Crystal  Space group  System  Functional  Remark  Result
Al2O3/Si(001) stack  -  Al atom (bonded to 4 O at 1.74 to 1.84 Å; 2.8 Å from the defect's centre; 2.8 Å into the amorphous Al2O3 from the interface) at an O vacancy (charge +2; 4.3 Å into the amorphous Al2O3 from the interface) in a stack  HSE06 ΔSCF  atoms' shifts narrowly missed their lab check; one small model of the interface; includes a wider rearrangement of the stack; an unsure alignment; the frozen core made Al's shifts 12% off in test molecules  core-level Al 2p binding-energy shift (relative to the mean line inside the amorphous Al2O3 without the defect) 0.40 eV
zinc-blende ZnSe  F-43m  Al(Zn)-N(Se) associate, charge 0, atom: Al with 1 N at 1.85 Å and 3 Se at 2.48 Å, part of the defect  PBEsol ΔSCF on r²SCAN geometries  such values missed their lab check, which had only other elements  core-level Al 2p binding-energy shift (relative to Al on Zn's site at charge +1) -0.56 eV
amorphous ZrO2 on an amorphous Al2O3 substrate  -  Al atom (bonded to 3 O at 1.86 to 1.89 Å and 1 Zr at 3.15 Å; 1.7 Å from the defect's centre; 1.6 Å into the amorphous Al2O3 from the interface) at an O vacancy (charge 0; 0.1 Å into the amorphous Al2O3 from the interface) in a stack  r²SCAN ΔSCF on HSE06 geometries  atoms' shifts narrowly missed their lab check; one small model of the interface; the frozen core made Al's shifts 12% off in test molecules  core-level Al 2p binding-energy shift (relative to the same atom without the defect) -1.29 eV
wurtzite aluminum nitride  -  Li(Al)-V(N) associate, charge -1, atom: Al with 3 N at 1.89 to 1.90 Å, 1.9 Å from the defect  r²SCAN ΔSCF  such values missed their lab check, which had only other elements  core-level Al 2p binding-energy shift (relative to the perfect crystal) -0.29 eV; initial-state part of the Al 2p shift (relative to the perfect crystal) 0.16 eV; final-state (screening) part of the Al 2p shift (relative to the perfect crystal) -0.45 eV